DFT results

Crystal	Space group	Case	lab value	Method	Remark	Result
Ta2Ni5	Ibam	-	-	DFT (r2SCAN)	-	theoretical bandgap energy 0.00 eV
Cr3FeZn2O8	R-3m	-	-	DFT (r2SCAN)	-	bulk modulus B_0 196 GPa
Mo7HfCr8F48	R-3	-	-	r²SCAN+U	-	bulk modulus B_0 29 GPa
RhSiS3	R-3	-	-	hybrid DFT (HSE06)	-	theoretical E_g^dir 1.80 eV
CuK5Sb2	R-3m	-	-	r²SCAN+rVV10	-	G 6 GPa; elastic modulus 16 GPa
samarium gallium garnet	Ia-3d	-	bulk modulus 169.27 GPa (garnet, cubic, 293 K, adiabatic, from single-crystal elastic constants, ultrasonic pulse)	DFT (r2SCAN)	-	bulk modulus B_0 174 GPa
Y3ZrO6	R-3	-	-	G₀W₀@r²SCAN (with r²SCAN's spin-orbit coupling added)	-	theoretical E_g^dir (G0W0+SOC) 1.44 eV; smallest vertical gap minus band gap by single-shot GW including spin-orbit effects 0.53 eV
MoAs2O7	P21/c	-	-	r²SCAN+U+rVV10	-	G 19 GPa; elastic modulus 47 GPa
zinc nitride	Ia-3	-	formation enthalpy -5.4 kcal/mol (298.15 K)	hybrid DFT (HSE06)	-	ΔE_f 0.06 eV per atom
Pr4SbTe3	I4/mmm	-	-	DFT (r2SCAN)	4f moments left out	net spin moment 0.00 μ_B/atom
NiV2Se4	P-3m1	-	-	r²SCAN+rVV10	-	net spin moment 0.00 μ_B/atom
Ir7Cr3	P21/m	-	-	DFT (r2SCAN)	-	volume 13.7 Å³ per atom
CoCu2O5	C2/c	-	-	DFT (r2SCAN)	-	G 90 GPa; elastic modulus 232 GPa
TiCu4Te4	I-42m	-	-	DFT (r2SCAN)	-	G 28 GPa; elastic modulus 73 GPa
Sn2CdTe3	P-3m1	-	-	r²SCAN+rVV10	-	net spin moment 0.00 μ_B/atom
ordered CuMg0.125Zn1.875AlS4	I-4	-	-	B3LYP	-	net spin moment 0.00 μ_B/atom
WTe8Se7O32	P1	-	-	DFT (r2SCAN)	-	ΔE_f -0.96 eV per atom
PbHf2O5	Cmmm	-	-	DFT (r2SCAN)	-	ΔE_f -3.05 eV per atom
Mg2Cs3Cl7	I4/mmm	-	-	r²SCAN+rVV10	-	G 10 GPa; elastic modulus 28 GPa
Ti3Zn3N	Fd-3m	-	-	DFT (r2SCAN)	-	ΔE_f -0.81 eV per atom
Ac5SrTe8	I-4	-	-	r²SCAN+rVV10	-	G 24 GPa; elastic modulus 63 GPa
SnHg2S2Br2	P21/c	-	-	r²SCAN+rVV10	-	net spin moment 0.00 μ_B/atom
PdAg6F12	R-3	-	-	DFT (r2SCAN)	-	elongation ratio of the Wulff shape 1; Wulff shape flatness 1.07; relative area of the most exposed facet family in the Wulff construction 35 %; Wulff-averaged surface energy 0.30 J/m²; ΔE_f (5 nm particle) -1.309 eV per atom; degree of sphericity of the equilibrium crystal habit 0.90
WCdN2	P63mc	-	-	RPA on RPBE's orbitals, for r²SCAN+rVV10's lowest face	-	E_surf (RPA) 1.09 J/m²
TaFeSr2O6	P21/c	(001)-oriented surface	-	r²SCAN+U	with the H2O split	H2O adsorption energy at a metal or metalloid cation site -1.61 eV; CO adsorption energy minus H2O adsorption energy on a metal/metalloid cation 1.05 eV
PbSr4As4	P-43n	(100)-oriented surface	-	r²SCAN+rVV10	may be polar	γ_surf 0.59 J/m²
Pt4Fe	I4/m	(001)-oriented surface, sites: 1	-	RPA, on RPBE's structures	-	E_ads(C) from the RPA 0.95 eV; E_ads(O) from the RPA 1.02 eV; E_ads(C) − E_ads(O) (RPA) -0.07 eV
D024 ZrPd3	P63/mmc	(0001) surface	-	DFT (r2SCAN)	-	r2SCAN molecular adsorption energy of H2S -0.68 eV
RhIn31Te16S32	Cm	-	-	r²SCANh	-	calculated density 4.34 g/cm3; energy above the convex hull of competing phases 47 meV per atom
CdCa2Se3	Cc	-	-	DFT (r2SCAN)	-	electronic dielectric permittivity ε_el (r2SCAN meta-GGA) 4.32
thallium antimonide	C2/m	-	-	rev-vdW-DF2	-	net spin moment 0.00 μ_B/atom
Ta6ReAu	Pm-3	(111) surface	-	r²SCAN+rVV10	-	electron work function 4.03 eV